With rev-vdW-DF2 on r2SCAN+rVV10 geometries, we obtain for single strontium atom on free-standing graphene with a four-atom vacancy centred on one C with its three neighbours, its 6 edge atoms each bonded to one H (remark: the same calculation in r2SCAN+rVV10 missed its lab check) an E_bind at the most favourable binding site, free-atom reference, positive when bound of 2.22 eV, an energy at the top of the pass-through barrier, relative to the atom far from the sheet of -1.32 eV, an energy at the most stable site relative to an adatom on the pristine sheet of -1.29 eV and an ETS for penetration vs. adatom on the pristine sheet of -0.38 eV.
Calculations on a full inhibitor layer of butyl(dimethylamino)dimethylsilane (bound by SiMe2(nBu)(NMe2) → SiC8H20N* + ½ H2) on clean (0001) surface of ruthenium (surface cell area 1.57 nm², 1.9 molecules nm⁻²) with r2SCAN+rVV10 yield a work function Φ of 3.06 eV.
Calculations on a Zn atom (bonded to 4 O at 1.95 to 2.10 Å) in a-GaZnO (Ga:Zn = 1:5) (sample 1, generated by quenching, no defect introduced) with HSE06 on r2SCAN geometries (remark: such values missed their lab check; a learned potential made the glass) yield a ⁶⁷Zn quadrupolar coupling constant C_Q of 18.2 MHz.
Calculations on the etch step (*Si)Si(OH)3 + HF(g) → *SiH + SiF(OH)3(g) (HF breaking the last Si-Si back bond; once the site has reacted with 2 H2O) on Si(111) with one H on each top Si atom (1.15 nm² surface cell) with r2SCAN+rVV10 yield a bond length of the newly formed Si–H bond in the product state of 1.47 Å.
With ωB97X-D3(BJ), we obtain for the product-complex minimum on the gas-phase potential energy surface for CH₃CH₂SH + Si(O)(OSiH₃)₃ → CH₂CH₂SH + Si(OH)(OSiH₃)₃ (doublet; second reactant: a molecular model of a non-bridging oxygen, which is an Si-O radical; surface modeled: silica) an entropy minus the summed entropies of the isolated reactants, all at 1 bar and 298 K of -186.0 J/(mol K), a Σq_Hirshfeld (atoms of reactant 1) of 0.26 e and a spin density summed over the first reactant's atoms of 0.99.
Calculations on Be-Zr co-doped wurtzite AlN with 8.33% Be and 8.33% Zr on the cation sites (zero external stress, random alloy modelled by one Al₄₀Be₄Zr₄N₄₈ SQS, no domain walls) with LDA (remark: the same calculation in r2SCAN+rVV10 missed its lab check) yield a d33 of 11.0 pm/V, a d31 of -4.2 pm/V, a d15 of -3.3 pm/V and a film piezoelectric modulus d33,f under substrate clamping, along c of 7.44 pm/V.
Calculations on an O atom (bonded to 2 In, 1 Ga and 1 Zn; 3.00 Å from the defect) at interstitial H (charge -1; as a hydroxyl; nearest metals Ga at 2.4 Å, Ga at 2.4 Å, In at 2.6 Å, In at 2.7 Å and In at 2.9 Å) in amorphous InGaZnO₄ quenched at 3 K/ps with HSE06 on r2SCAN geometries (remark: such values missed their lab check; a learned potential made the glass; metals trap two of the electrons, and in HSE06 such forms are almost never as stable as charge +1) yield a ¹⁷O quadrupolar coupling constant C_Q of 3.34 MHz.
With HSE06-D3(BJ)//r2SCAN+rVV10, we obtain for the reaction Ge (second layer) + Si (top layer) → Ge (top layer) + Si (second layer) (direct exchange between the top two layers; the two bonded atoms swap places directly, with no adatom or vacancy to help) on H-covered Si(001)-2×1, strained by +1.5% in its plane (2.44 nm² cell) (remark: not checked against measurements; a bare dimer is flat rather than buckled in some state; on this stretched face a flat dimer may be lower) an E_act of 3.78 eV and a ΔE‡_rev of 3.67 eV.
With CCSD(T)//ωB97X-D3(BJ), we obtain for the gas-phase dissociation CaBr → Ca + Br (remark: not checked against measurements) a ΔE_diss(0 K) of 3.47 eV.
With PBEsol, we obtain for Sc on Mo's site at the 1/2⟨111⟩ edge dislocation in Mo in Im-3m (Burgers vector 1/2⟨111⟩, line along ⟨112⟩, glide plane (110), one defect per 7.7 Å of line) (remark: the same calculation in r2SCAN missed its lab check in other metals) a dislocation binding energy Eb (Eb > 0 means attraction) of 0.81 eV.
Calculations on the reaction BuPO3H2 → C4H10O3P* + H* (by C-H scission; BuPO3H2 = butylphosphonic acid) on clean (110) surface of tungsten (1.13 nm² slab cell, gas phase at 10 Pa) with transition-state theory on optB88-vdW//r2SCAN+rVV10 (remark: r2SCAN+rVV10 missed its lab check on sticking probabilities; with estimated vibrations) yield a base-10 logarithm of the unimolecular rate constant from the adsorbed state in s⁻¹ at 250 °C of 5.2.
With PW6B95-D3(BJ)//ωB97X-D3(BJ), we obtain for gas-phase silyl group transfer between SnCl₂ and SiH₄ producing Sn(SiH₃)Cl and HCl (remark: not checked against measurements; the saddle lies below the separated products) an enthalpy of activation at 298 K (singlet pathway, from separated reactants) of 131.9 kJ mol⁻¹.
Calculations on tetrakis(tert-butoxo)hafnium adsorbed on a full inhibitor layer of acetylacetone (enol) (bound by Hacac + OH* → C5H7O2* + H2O; 3.3 per nm²), less one molecule per cell, on amorphous HfO₂ with 6.7 OH/nm² (1.19 nm² supercell) with r2SCAN+rVV10 (remark: not checked against measurements; crowded by its periodic images; one patch of a glass that a learned potential made) yield a molecular ΔE_ads (negative for binding) of -0.92 eV.
With ωB97M-V//PBE0-D3(BJ), we obtain for the gas-phase reaction Al(N(CH3)2)2(dmap) → Al(CH3N(CH2)CH2CH(CH3)O)(N(CH3)2) + HN(CH3)2 (dmap: 1-dimethylamino-2-propoxide) (remark: not checked against measurements) a molar reaction enthalpy at 298 K of 191.3 kJ mol⁻¹.
Calculations on the electron-attachment-induced cleavage of vapor-phase CF₂ClBr into neutral CF₂Cl and the atomic bromine anion with r2SCAN-D4//ωB97X-D3(BJ) (remark: not checked against measurements) yield a reaction threshold energy from thermochemistry at 0 K of -0.67 eV.
With HSE06, we obtain for K_Zr in monoclinic ZrO₂ (atoms exchanged with reservoirs of the pure elements) (remark: a hybrid suits this metal reservoir poorly; not checked against measurements) a formation energy (EF = Eg/2) of 9.52 eV, a thermodynamically stable charge state at EF = E_VBM + Eg/2 of -3 e, a defect formation energy at the valence band maximum (q = +1) of 11.98 eV, a defect formation energy at the valence band maximum (q = 0) of 12.63 eV, a defect formation energy at the valence band maximum (q = -1) of 14.00 eV and a defect formation energy at the valence band maximum (q = -3) of 17.42 eV.
With r2SCAN+rVV10, we obtain for the reaction Ti-O + H2 → Ti-H + H-O of one molecule with one Ti-O bond in non-crystalline TiO₂ (single representative site, initially r(Ti–O) = 1.92 Å, 6 O on the attacked Ti, 3 Ti on the leaving O, angles to the bond 102°/160°, transition state) (remark: a learned potential made the glass; reducing the cations instead may be far more favourable; the attacked bond doesn't fully break) a partial-Hessian imaginary frequency (remaining host atoms fixed) of 422 1/cm, a Ti–O distance (attacked atom to leaving atom) of 2.11 Å, a d(Ti–H) between the attacked atom and the attacking atom from the molecule of 1.73 Å, a H(attacking)–H(transferred) distance of 1.11 Å and a leaving O–transferred H separation of 1.10 Å.
Calculations on the gas-phase dissociative ionization e⁻ + BF3(py) → BF3 + pyridine⁺ + 2 e⁻ (py: pyridine) with B2GP-PLYP-D3(BJ)//ωB97X-D3(BJ) (remark: not checked against measurements) yield a reaction threshold energy from thermochemistry at 0 K of 10.11 eV.
Calculations on an O atom (bonded to 2 In, 1 Ga and 1 Zn; 3.04 Å from the defect) at an O vacancy holding one H (charge -1; as H on metal; the missing O was bonded to 2 In, 1 Ga and 1 Zn; nearest metals Zn at 1.8 Å, In at 1.8 Å, Zn at 2.5 Å, In at 2.7 Å and In at 3.5 Å) in amorphous In-Ga-Zn oxide (In:Ga:Zn = 4:1:1) with LAK on r2SCAN geometries (remark: such values missed their lab check; a learned potential made the glass; it may ionize in a larger cell; metals trap two of the electrons, and in HSE06 such forms are almost never as stable as charge +1) yield a ¹⁷O quadrupolar coupling constant C_Q of 2.10 MHz.
With PBE0-D3(BJ)//ωB97X-D3(BJ), we obtain for the gas-phase addition of HCHO to MoO₂F₂ to form Mo(HCOO)(OH)F₂ (remark: not checked against measurements) a TS enthalpy at 298 K vs. separated reactants (triplet path, step 1 of 2) of 250.5 kJ mol⁻¹.
With ωB97M-V/C-PCM//B3LYP-D4, we obtain for the aqueous cleavage of the Sn-O bond of Sn(CH3)(OH)2-OSn(OH)2CH3 (a cluster model of a tin-oxo resist) by acetic acid (3 further explicit waters, etchant at 1 mol/L, a path on which the metal first binds the new group) (remark: this method missed its lab check; no saddle was found, so a constrained structure stands in for it; includes the metal's uptake of water; the metal may hold too few waters; forms with a further bridge, which can be much lower, were left out) a Gibbs free energy of the first transition state (Sn-O bond formation) relative to the separated reactants at 25 °C of -0.5 kJ mol⁻¹ and a Gibbs energy of the second transition state relative to the separated reactants (Sn-O forms and Sn-O breaks, 25 °C) of -11.2 kJ/mol.
Calculations on W_Si in Ni1 Si1 in Pnma with RPBE + defect scattering theory (remark: not checked against measurements) yield a direction-averaged residual resistivity per atomic percent in the dilute limit of 45.3 μΩ cm per at.%.
With r2SCAN, we obtain for interstitial H in amorphous Ga-Zn oxide (Ga:Zn = 1:1) (charge -1, with H bonded to Ga at 1.64 Å, Zn at 1.73 Å, and 2.44 Å from the nearest O) (remark: a learned potential made the glass; this method's wavenumbers just missed their lab check) a highest harmonic wavenumber of H of 1771 1/cm and a Bader charge of H of -0.45 e.
With transition-state theory on rev-vdW-DF2//r2SCAN+rVV10, we obtain for the reaction C3H9OSi* + H2 → C3H10OSi + H* at a full inhibitor layer of chlorotrimethylsilane (bound by SiMe3Cl + H* → SiC3H9* + HCl; 2.7 per nm²) on amorphous Al₂O₃ with 7.2 OH/nm² (1.11 nm² slab cell, gas phase at 10 Pa) (remark: r2SCAN+rVV10 missed its lab check on layers' densities and losses; one patch of a glass that a learned potential made; other bonds change too; the slab has a lower form) a log10(r_net / s⁻¹) per site at 150 °C, competing reactions neglected of -18.4, a log10(r_net / s⁻¹) per site at 250 °C, competing reactions neglected of -14.2, a log10(r_net / s⁻¹) per site at 350 °C, competing reactions neglected of -11.5 and a log10(r_net / s⁻¹) per site at 450 °C, competing reactions neglected of -9.6.